{"compound": "In2LiNaO4", "space_group": "I-4", "method": "r2SCAN+D3(BJ)", "hole effective mass mh* harmonically averaged over directions [m0]": 1.104, "maximum zone-centre phonon frequency ω_max of the modelled cell [1/cm]": 620.0}
{"compound": "BaBSe3", "space_group": "P1", "method": "DFT-r2SCAN", "hole effective mass mh* harmonically averaged over directions [m0]": 1.957, "G_VRH [GPa]": 10.18, "VRH-averaged elastic modulus E [GPa]": 26.69, "Poisson's ratio (Hill)": 0.311, "longitudinal sound velocity vl (polycrystalline) [km/s]": 2.925}
{"compound": "Ga5Sb3Se3", "space_group": "Pmm2", "method": "DFT-r2SCAN", "hole effective mass mh* harmonically averaged over directions [m0]": 0.206}
{"compound": "TiCdK2O4", "space_group": "I-4", "method": "r2SCAN+D3(BJ)-ATM", "remark": "doubtful", "hole effective mass mh* harmonically averaged over directions [m0]": 6.332}
{"compound": "HfRb2F4Cl2", "space_group": "C2/m", "method": "DFT-r2SCAN", "remark": "doubtful: two programs disagree under PBEsol", "hole effective mass mh* harmonically averaged over directions [m0]": 6.109}
{"compound": "Zn8Se3Te5", "space_group": "P3m1", "method": "MGGAC", "hole effective mass mh* harmonically averaged over directions [m0]": 0.378}
{"compound": "Tl3FBr2", "space_group": "Immm", "method": "DFT-r2SCAN", "hole effective mass mh* harmonically averaged over directions [m0]": 0.533}
{"compound": "ZnHgCdSnS4", "space_group": "Pm", "method": "DFT-r2SCAN", "remark": "doubtful", "hole effective mass mh* harmonically averaged over directions [m0]": 0.637}
{"compound": "RbLiTe", "space_group": "F-43m", "method": "DFT-r2SCAN", "remark": "doubtful", "hole effective mass mh* harmonically averaged over directions [m0]": 6.445}
{"compound": "InScN2", "space_group": "Pmn21", "method": "DFT-PBEsol", "hole effective mass mh* harmonically averaged over directions [m0]": 1.094, "G_VRH [GPa]": 45.95, "VRH-averaged elastic modulus E [GPa]": 124.4, "Poisson's ratio (Hill)": 0.353, "longitudinal sound velocity vl (polycrystalline) [km/s]": 6.201}
{"compound": "ZrCdAg2Se2Te2", "space_group": "Fmm2", "method": "r2SCAN+rVV10", "hole effective mass mh* harmonically averaged over directions [m0]": 0.639}
{"compound": "In3Na2Br2Cl3", "space_group": "Cm", "method": "BLYP", "remark": "doubtful", "hole effective mass mh* harmonically averaged over directions [m0]": 1.953}
{"compound": "Ca3BaSe4", "space_group": "P63/mmc", "method": "DFT-r2SCAN", "hole effective mass mh* harmonically averaged over directions [m0]": 0.459}
{"compound": "Lu4N2O3", "space_group": "C2/m", "method": "r2SCAN+D3(BJ)-ATM", "hole effective mass mh* harmonically averaged over directions [m0]": 2.296}
{"compound": "CsRbK2ZnSb2", "space_group": "R3m", "method": "DFT-r2SCAN", "hole effective mass mh* harmonically averaged over directions [m0]": 1.460}
{"compound": "MgHgS2", "space_group": "P3m1", "method": "MS2", "hole effective mass mh* harmonically averaged over directions [m0]": 0.336}
{"compound": "SnNa2GeTe4", "space_group": "Fmm2", "method": "DFT-PBEsol", "remark": "doubtful: the gap is so narrow that the bands may be inverted", "hole effective mass mh* harmonically averaged over directions [m0]": 0.529}
{"compound": "TaCs2OCl5", "space_group": "I4mm", "method": "TM", "hole effective mass mh* harmonically averaged over directions [m0]": 1.696}
{"compound": "Mg2SrBaSeS3", "space_group": "Pmm2", "method": "r2SCAN+D3(BJ)", "hole effective mass mh* harmonically averaged over directions [m0]": 0.601, "maximum zone-centre phonon frequency ω_max of the modelled cell [1/cm]": 358.0}
{"compound": "Ca2RbCsAs2", "space_group": "P4mm", "method": "DFT (LDA)", "hole effective mass mh* harmonically averaged over directions [m0]": 0.737}
{"compound": "BaInSnH", "space_group": "P3m1", "method": "DFT-r2SCAN", "hole effective mass mh* harmonically averaged over directions [m0]": 0.076}
{"compound": "AuKCl2", "space_group": "P63/mmc", "method": "AM05", "remark": "doubtful", "hole effective mass mh* harmonically averaged over directions [m0]": 2.348}
{"compound": "Cs2HOCl", "space_group": "P21/m", "method": "DFT-PBEsol", "remark": "doubtful", "hole effective mass mh* harmonically averaged over directions [m0]": 3.327}
{"compound": "BaCs2Cl2Br2", "space_group": "I4/mmm", "method": "DFT-r2SCAN", "remark": "doubtful", "hole effective mass mh* harmonically averaged over directions [m0]": 3.612}